Computed values

1. SbTe3Se2 in Pm: r²SCAN mean bond length at the Te site for 6-fold coordination 3.190 Å, mean bond length at the Se site for 6-fold coordination 3.193 Å
2. Ca2SrTe2Se in C2/m: HSE06 mean bond length at the Te site for 6-fold coordination 3.199 Å, mean bond length at the Se site for 6-fold coordination 3.126 Å
3. SnCaSr2Te2Se2 in P2/m: r²SCAN mean bond length at the Te site for 6-fold coordination 3.186 Å, mean bond length at the Se site for 6-fold coordination 3.186 Å
4. Y6P3TeS2 in C2/m: r²SCAN mean bond length at the Te site for 6-fold coordination 3.027 Å, mean bond length at the S site for 6-fold coordination 2.899 Å
5. NaSr2AcTeSe3 in Pm: HSE06 mean bond length at the Te site for 6-fold coordination 3.245 Å, mean bond length at the Se site for 6-fold coordination 3.157 Å
6. SnCa2Te2Se in C2/m: HSE06 mean bond length at the Te site for 6-fold coordination 3.166 Å, mean bond length at the Se site for 6-fold coordination 3.078 Å
7. Sr5Te4Se in C2/m: PBEsol mean bond length at the Te site for 6-fold coordination 3.287 Å
8. Pb4MgTe4Se in C2/m: HSE06 mean bond length at the Te site for 6-fold coordination 3.189 Å
9. NaSr2AcTe3Se in Pm: HSE06 mean bond length at the Te site for 6-fold coordination 3.302 Å, mean bond length at the Se site for 6-fold coordination 3.227 Å
10. TlYTeS in C2/m: PBEsol mean bond length at the Te site for 6-fold coordination 3.184 Å, mean bond length at the S site for 6-fold coordination 3.010 Å
11. Rb2LaBiTe2S2 in P2/m: r²SCAN mean bond length at the Te site for 6-fold coordination 3.310 Å, mean bond length at the S site for 6-fold coordination 3.340 Å
12. MgCa4Te3S2 in Imm2: HSE06 mean bond length at the Te site for 6-fold coordination 3.083 Å
13. Te3SeO12 in P2: r²SCAN mean bond length at the Te site for 6-fold coordination 1.939 Å, mean bond length at the Se site for 6-fold coordination 1.816 Å
14. TeSePtS6 in Cm: r²SCAN+D3(BJ) mean bond length at the Te site for 6-fold coordination 2.675 Å, mean bond length at the Se site for 6-fold coordination 2.548 Å
15. In3Sc2YTe4S2 in C2: r²SCAN mean bond length at the Te site for 6-fold coordination 3.176 Å, mean bond length at the S site for 6-fold coordination 3.028 Å